Calculated properties

Formula & Method & Remark & Result \\
\hline
Σ3 (110) twist grain boundary in bcc W & r2SCAN & this method missed its lab check & grain boundary formation energy 0.885 J m-2; areal excess volume 0.08 angstrom \\
asymmetric 48.9° grain boundary (1 -4 0)/(-10 -2 7) (Σ51) in fcc Ir & r2SCAN & not checked against measurements & grain boundary formation energy 1.89 J m-2 \\
bcc Mo symmetric tilt GB (Σ = 33, boundary plane (225), rotation axis [11̄0]) & RPBE & the same calculation in r2SCAN missed its lab check & σ_GB (grain boundary energy) 1.580 J m-2 \\
the Σ65 (810)[001] symmetric tilt grain boundary in fcc Cu & RPBE & the same calculation in r2SCAN missed its lab check; a lower structure may exist; sensitive to the k-points; may depend on the cell's size & σ_GB (grain boundary energy) 0.647 J m-2 \\
Σ99 (557)[1-10] symmetric tilt grain boundary in fcc Rh & r2SCAN & this method missed its lab check & grain boundary formation energy 1.218 J m-2; areal excess volume 0.19 angstrom \\